First-principles data

GAM predicts that NaLi₂Nb₃O₆ (#8) has a V/N of 10.5 Å^3/atom.
DFT (PBEsol) gives Fr₂CuF₅ (#123) (remark: doubtful) a V/N of 21.9 Å^3/atom.
r2SCAN meta-GGA gives RbTaF₆ (#225) (+3% uniaxial strain along [111]) a V/N of 26.3 Å^3/atom.
SevenNet-l3i5+D3(BJ) (machine-learned potential) gives Sr2ZnO2ClBr (I4mm) a V/N of 18.9 Å^3/atom.
r2SCAN+rVV10 gives ordered Sn₂Te₀.₅S₂.₅ (#8) a V/N of 24.8 Å^3/atom.
DFT (PBEsol) gives LaC (#217) a V/N of 28.5 Å^3/atom.
optPBE-vdW gives CrMn₂Ni (#225) (remark: doubtful) a V/N of 11.9 Å^3/atom.
DFT-LDA gives AgCuHgSiSe₄ (#82) a V/N of 23.0 Å^3/atom.